Simulation summary

CoNiSi2 in Pmn21, -1% biaxial strain in the (001) plane by PBEsol → unit-cell parameter a 3.091 angstrom, b 5.128 angstrom, c 5.784 angstrom, ρ 6.295 g cm⁻³, mean nearest-neighbor separation 2.248 angstrom, minimum first-shell distance around Co 2.262 angstrom
Ag$_{2}$AuInPd in R3m, rhombohedral, (0001) plane strained biaxially by -2.4% by r2SCAN → unit-cell parameter a 2.955 angstrom, c 34.78 angstrom, ρ 12.01 g cm⁻³, mean nearest-neighbor separation 2.833 angstrom, minimum first-shell distance around Au 2.914 angstrom, longest Au bond length in the first coordination shell 2.997 angstrom
FeNiPt$_{2}$ in P4/mmm, tetragonal by PBEsol → unit-cell parameter a 3.809 angstrom, c 3.632 angstrom, ρ 15.90 g cm⁻³, mean nearest-neighbor separation 2.632 angstrom, minimum first-shell distance around Pt 2.632 angstrom, longest Pt bond length in the first coordination shell 2.694 angstrom; vs expt.: a = 3.871, c = 3.635 Å (ferronickelplatinum), density = 15.39 g/cm³ (ferronickelplatinum)
Al$_{4}$B$_{3}$P$_{7}$ in Cm, monoclinic by PBE → unit-cell parameter a 15.92 angstrom, b 3.553 angstrom, c 8.857 angstrom, ρ 2.563 g cm⁻³, mean nearest-neighbor separation 2.115 angstrom, β angle of the conventional unit cell 112.5 °
Ge$_{5}$Si$_{4}$Sn in Cm, monoclinic, under uniaxial strain of -3% in the [001] direction by r2SCAN → unit-cell parameter a 13.20 angstrom, b 4.018 angstrom, c 9.497 angstrom, ρ 4.459 g cm⁻³, mean nearest-neighbor separation 2.387 angstrom, minimum first-shell distance around Si 2.349 angstrom
delta′-NbN in P63/mmc by r2SCAN → unit-cell parameter a 2.969 angstrom, c 5.582 angstrom, ρ 8.332 g cm⁻³, mean nearest-neighbor separation 2.210 angstrom, minimum first-shell distance around N 2.210 angstrom, longest N bond length in the first coordination shell 2.210 angstrom; vs expt.: a = 2.968, c = 5.535 Å (δ (NbN II), hexagonal, X-ray powder diffraction); NbN (fcc, Fm-3m): density = 8.47 g/cm³
Al$_{3}$La$_{2}$O$_{9}$Y in P-3m1, trigonal, under uniaxial strain of +1.6% in the [11-20] direction by r2SCAN → unit-cell parameter a 5.316 angstrom, c 6.478 angstrom, ρ 6.136 g cm⁻³, mean nearest-neighbor separation 2.027 angstrom, minimum first-shell distance around O 1.866 angstrom, longest O bond length in the first coordination shell 1.893 angstrom
MoNb$_{3}$ in Fm-3m, cubic by PBE → unit-cell parameter a 6.526 angstrom, ρ 8.956 g cm⁻³, mean nearest-neighbor separation 2.826 angstrom
AlGa$_{2}$LuO$_{6}$ in Cm, monoclinic by PBE → unit-cell parameter a 12.72 angstrom, b 3.158 angstrom, c 5.960 angstrom, ρ 6.222 g cm⁻³, mean nearest-neighbor separation 1.871 angstrom, β angle of the conventional unit cell 102.8 °
HfN$_{6}$Zr$_{5}$ in C2/m, monoclinic by PBE → unit-cell parameter a 14.14 angstrom, b 3.243 angstrom, c 6.483 angstrom, ρ 8.245 g cm⁻³, mean nearest-neighbor separation 2.273 angstrom, β angle of the conventional unit cell 103.2 °
C$_{3}$Si$_{2}$Sn$_{3}$ in Amm2, orthorhombic, under 6 GPa pressure by PBE → unit-cell parameter a 3.320 angstrom, b 6.130 angstrom, c 13.42 angstrom, ρ 5.453 g cm⁻³, mean nearest-neighbor separation 1.973 angstrom, minimum first-shell distance around Si 2.100 angstrom
Cr$_{3}$MgO$_{6}$ in Cmmm, orthorhombic by PBE+U → unit-cell parameter a 7.108 angstrom, b 9.938 angstrom, c 3.065 angstrom